DFT results

According to HSE06, niobium replacing gallium (Nb(Ga)) in wurtzite GaN (P63mc) (charge +1, spin 1/2, about C1 symmetry, nucleus: Ga with 4 N at 1.94 to 1.97 Å, 3.29 Å from the atom with the most spin) has an e²qQ/h for ⁶⁹Ga of 8.89 MHz, an asymmetry parameter of the electric-field-gradient (EFG) tensor of 0.14, an atomic spin population (Voronoi partitioning) of 0.011 electrons, a l = 0 projected spin population in the atom's PAW sphere of 0.004 electrons, an atomic p spin population ρp (PAW sphere) of 0.006 electrons and a Nd↑ − Nd↓ in the atom's PAW sphere of 0.001 electrons.